First-principles data

1. Ni<sub>3</sub>Ge in Pmmn: r2SCAN ρλ along the worst axis 12.8 ×10⁻¹⁶ Ω m²
2. Zr<sub>3</sub>Pd<sub>2</sub>In in P4/mmm: r2SCAN ρλ along the worst axis 18.1 ×10⁻¹⁶ Ω m²
3. SrNi<sub>2</sub>Sn in R-3m: r2SCAN ρλ along the worst axis 53.3 ×10⁻¹⁶ Ω m²
4. Au<sub>6</sub>Zn<sub>5</sub> in Immm: r2SCAN ρλ along the worst axis 12.3 ×10⁻¹⁶ Ω m²
5. LaCuAl<sub>2</sub> in Cmcm: r2SCAN ρλ along the worst axis 32.1 ×10⁻¹⁶ Ω m²
6. Sr<sub>2</sub>MgPt<sub>2</sub> in Immm: r2SCAN ρλ along the worst axis 24.9 ×10⁻¹⁶ Ω m²
7. Sr2MgIn3Ga4 in P-4m2: r2SCAN ρλ along the worst axis 63.9 ×10⁻¹⁶ Ω m²
8. CoPd4Pt3 in C2/m: r2SCAN ρλ along the worst axis 15.1 ×10⁻¹⁶ Ω m², spin polarization of the current 16 %
9. YPdIn6 in P4/mmm: r2SCAN ρλ along the worst axis 22.9 ×10⁻¹⁶ Ω m²
10. Mg<sub>2</sub>TaAl<sub>5</sub> in I4/mmm: r2SCAN ρλ along the worst axis 27.9 ×10⁻¹⁶ Ω m²
11. Co<sub>3</sub>CuGa<sub>4</sub> in P4/mmm: r2SCAN ρλ along the worst axis 42.4 ×10⁻¹⁶ Ω m²
12. YCu<sub>6</sub>Ge<sub>2</sub> in P4/mmm: r2SCAN ρλ along the worst axis 12.0 ×10⁻¹⁶ Ω m²
13. Mn2FeZnC in P4/mmm: r2SCAN ρλ along the worst axis 25.8 ×10⁻¹⁶ Ω m²
14. Hf<sub>2</sub>NiRh in P2<sub>1</sub>/m: r2SCAN ρλ along the worst axis 17.8 ×10⁻¹⁶ Ω m²
15. YTaGa in P4/nmm: r2SCAN ρλ along the worst axis 214 ×10⁻¹⁶ Ω m²
16. Au<sub>4</sub>SiBi in Cmcm: r2SCAN ρλ along the worst axis 25.5 ×10⁻¹⁶ Ω m²
17. Sr2Zn4AlGe3 in P-4m2: r2SCAN ρλ along the worst axis 163 ×10⁻¹⁶ Ω m²
18. La<sub>4</sub>ZnSe<sub>2</sub>S in P2/m: r2SCAN+rVV10 ρλ along the worst axis 43.2 ×10⁻¹⁶ Ω m²
19. Sc2Pd9Pt in P4/mmm: r2SCAN ρλ along the worst axis 27.4 ×10⁻¹⁶ Ω m²
20. CaNiRhP<sub>2</sub> in I4/mmm: r2SCAN ρλ along the worst axis 134 ×10⁻¹⁶ Ω m²
21. Cu<sub>2</sub>MnGaS<sub>4</sub> in I-42m: r2SCAN ρλ along the worst axis 37.3 ×10⁻¹⁶ Ω m², spin polarization of the current 100 %
22. Mg<sub>4</sub>RhBi in C2/c: r2SCAN ρλ along the worst axis 60.8 ×10⁻¹⁶ Ω m²
23. Ca3Ni4In7 in C2/m: r2SCAN ρλ along the worst axis 28.3 ×10⁻¹⁶ Ω m²
24. Rb<sub>6</sub>KO<sub>4</sub> in P6<sub>3</sub>mc: r2SCAN+rVV10 ρλ along the worst axis 181 ×10⁻¹⁶ Ω m², spin polarization of the current -100 %